Task: estimate the transition-state theory on rev-vdW-DF2//r2SCAN+rVV10 result for the reaction WF6 → WF5* + F* at a full inhibitor layer of acetylacetone (enol) (bound by Hacac + NH2* → C5H7O2* + NH3; 3.4 per nm²) on amorphous Si3N4 surface with 4.3 NH2 nm⁻² and 4.3 NH nm⁻² (1.16 nm² cell, gas at 10 Pa) (remark: not checked against measurements; from a constrained structure, not a true saddle; its edge-sharing tetrahedra may be unusually reactive; its electronic state is in doubt; one patch of a glass that a learned potential made; the product can fall back, so it assumes a further step that takes 1 s; the slab has a lower form; with estimated vibrations).
Answer: log10 of the net turnover frequency in s⁻¹ at 250 °C, neglecting competing reactions -17.9, log10 of the net turnover frequency in s⁻¹ at 400 °C, neglecting competing reactions -16.7 and log10 of the net turnover frequency in s⁻¹ at 550 °C, neglecting competing reactions -15.8

Q: What does transition-state theory on rev-vdW-DF2//r2SCAN+rVV10 give for the reaction C4H9S* → C4H8 + SH* at a full inhibitor layer of butanethiol (bound by BuSH → C4H9S* + H*; 0.7 per nm²) on dried non-crystalline SiO2 featuring exposed, strained Si sites and free OH groups at an areal density of 1.4 nm⁻² (1.45 nm² cell) (remark: r2SCAN+rVV10 missed its lab check on layers' densities and losses; one patch of a glass that a learned potential made; the slab has a lower form)?
A: The log10 of the net turnover frequency in s⁻¹ at 150 °C, neglecting competing reactions is -11.7, the log10 of the net turnover frequency in s⁻¹ at 250 °C, neglecting competing reactions is -6.7, the log10 of the net turnover frequency in s⁻¹ at 350 °C, neglecting competing reactions is -3.3 and the log10 of the net turnover frequency in s⁻¹ at 450 °C, neglecting competing reactions is -0.8.

Task: estimate the transition-state theory on optB88-vdW//r2SCAN+rVV10 result for the reaction [C2H5S]* + HfCp(NMe2)3 → NMe2* + [C2H5S]Hf(C5H5)(NMe2)2 (HfCp(NMe2)3 = (cyclopentadienyl)tris(dimethylamido)hafnium) at a full inhibitor layer of ethanethiol (bound by EtSH → C2H5S* + ½ H2; 6.3 per nm²) on bare Ru(0001) (1.57 nm² cell, gas at 10 Pa) (remark: not checked against measurements; a structure isn't fully relaxed; an inhibitor lifts off the surface, over an unknown barrier; from a constrained structure, not a true saddle; the final products' energy is unknown; with estimated vibrations).
Answer: log10 of the net turnover frequency in s⁻¹ at 150 °C, neglecting competing reactions -58.0, log10 of the net turnover frequency in s⁻¹ at 250 °C, neglecting competing reactions -48.2 and log10 of the net turnover frequency in s⁻¹ at 350 °C, neglecting competing reactions -41.6

Task: estimate the transition-state theory on optB88-vdW//r2SCAN+rVV10 result for the reaction HfCl4 → HfCl3* + Cl* at a full inhibitor layer of butyltrihydroxysilane (bound by Si(nBu)(OH)3 → SiC4H11O3* + ½ H2; 5.4 per nm²) on bare W(110) (1.48 nm² cell, gas at 10 Pa) (remark: not checked against measurements; from a constrained structure, not a true saddle; the final products' energy is unknown; the inhibitors move aside, over an unknown barrier; the top may be a constrained point on the way into the layer; with estimated vibrations).
Answer: log10 of the net turnover frequency in s⁻¹ at 150 °C, neglecting competing reactions -37.1, log10 of the net turnover frequency in s⁻¹ at 250 °C, neglecting competing reactions -30.2 and log10 of the net turnover frequency in s⁻¹ at 350 °C, neglecting competing reactions -25.6